{"formula": "tetragonal AcC₂", "sg": "I4/mmm", "xc": "r2SCAN, quasi-harmonic to first order", "mean linear thermal expansion coefficient at 300 K from r2SCAN [ppm/K]": 9.5, "linear thermal expansivity α averaged from 300 K to 1000 K using the r2SCAN meta-GGA [ppm/K]": 10.3, "r2SCAN Grüneisen parameter γ at 300 K": 1.38, "constant-volume thermal pressure coefficient at 300 K from the r2SCAN functional [MPa/K]": 2.39}
{"formula": "D019 WCo₃", "xc": "r2SCAN, quasi-harmonic to first order", "mean linear thermal expansion coefficient at 300 K from r2SCAN [ppm/K]": 8.7, "linear thermal expansivity α averaged from 300 K to 1000 K using the r2SCAN meta-GGA [ppm/K]": 9.3, "r2SCAN Grüneisen parameter γ at 300 K": 1.90, "constant-volume thermal pressure coefficient at 300 K from the r2SCAN functional [MPa/K]": 6.36}